Calculations on a pair made of a Be substitutional on B and a B vacancy defect (Be_B–Vac_B) in h-boron nitride [P63/mmc, no. 194] (at the measured lattice, charge -1, spin 1/2, about C1 symmetry) with HSE yield a sum of B atomic spin populations of 0.03 electrons, a sum of Be atomic spin populations of 0.00 electrons and a sum of N atomic spin populations of 0.97 electrons.
Calculations on B on Ge's site next to interstitial F in zinc-blende SiGe [F-43m] (an ordered alloy, charge -1, spin 1/2, about Cs symmetry) with PBEsol on HSE06 geometries (remark: this charge is never the stable one; probably depends on the cell's size) yield a sum of B atomic spin populations of 0.00 electrons, a sum of F atomic spin populations of 0.03 electrons, a sum of Ge atomic spin populations of 0.53 electrons and a sum of Si atomic spin populations of 0.44 electrons.